Computed values

DFT (r2SCAN) run on HfGe in No. 194 finished: density of states at the Fermi energy = 0.12 per eV per atom
DFT (r2SCAN) run on HfTiMn2 in No. 123 finished: density of states at the Fermi energy = 1.12 per eV per atom
r2SCAN+rVV10 run on Fe3Te2 in No. 72 finished: density of states at the Fermi energy = 0.45 per eV per atom
DFT (r2SCAN) run on Rh5Be7 in No. 71 finished: density of states at the Fermi energy = 0.22 per eV per atom
DFT (r2SCAN) run on Ho7Co4InGe12 in No. 83 finished: density of states at the Fermi energy = 0.42 per eV per atom
r2SCAN+rVV10 run on Au2SnTe3 in No. 44 finished: density of states at the Fermi energy = 0.18 per eV per atom
DFT (r2SCAN) run on ZrPdGe in No. 11 finished: density of states at the Fermi energy = 0.26 per eV per atom
DFT (r2SCAN) run on CrRhAl5 in No. 123 finished: density of states at the Fermi energy = 0.34 per eV per atom
DFT (r2SCAN) run on FeNiP in P-62m finished: density of states at the Fermi energy = 0.42 per eV per atom
DFT (r2SCAN) run on Ti3NbIr2 in No. 65 finished: density of states at the Fermi energy = 0.46 per eV per atom
DFT (r2SCAN) run on La2CuGa10 in I4/mmm finished: density of states at the Fermi energy = 0.22 per eV per atom
DFT (r2SCAN) run on Ni4BiSb12 in No. 204 finished: density of states at the Fermi energy = 0.58 per eV per atom
DFT (r2SCAN) run on VWIr6 in No. 187 finished: density of states at the Fermi energy = 0.48 per eV per atom
DFT (r2SCAN) run on Fe2RhPd in No. 123 finished: density of states at the Fermi energy = 0.77 per eV per atom
r2SCAN+U run on YbCu2Mo3O12 in P21/m finished: density of states at the Fermi energy = 0.37 per eV per atom
DFT (r2SCAN) run on Mg2AuGe in P4/mmm finished: density of states at the Fermi energy = 0.31 per eV per atom